MgHgIn in I4mm was studied in r²SCAN, where its magnetization M equals 0.00 μB/atom.

Within r²SCAN, tetragonal Cd2SnSe4 in I-4, no. 82 is found to have a clamped-ion permittivity ε∞ computed with the r2SCAN functional of 7.05.

Within r²SCAN, tetragonal NaAcO in P4/nmm, no. 129 is found to have a mass per unit volume of 4.69 g/cc, an atomisation energy per atom of 4.49 eV/atom and a DOS(EF) of 0.387 per eV per atom.

Within r2SCAN+rVV10, SrSbH in P4/nmm is found to have an enthalpy of formation of -0.68 eV/atom.